Simulation summary

* Ca2MgO3 in P-3m1: DFT-r2SCAN net magnetization 0.00 μB/atom